1. Ni<sub>3</sub>Sn<sub>4</sub> (C2/m, monoclinic): r2SCAN + SOC + Boltzmann transport (remark: the same calculation in r2SCAN missed its lab check) phonon-limited resistivity at 673 K, xx component, along a 50.1 μΩ-cm, intrinsic (phonon) resistivity ρ<sub>yy</sub> along b at 673 K 22.3 μΩ-cm, zz component of the phonon-limited resistivity tensor at 673 K 41.1 μΩ-cm, ρ<sub>xz</sub> at 673 K (phonon-limited) 14.7 μΩ-cm, direction-averaged phonon-limited resistivity at 673 K 31.8 μΩ-cm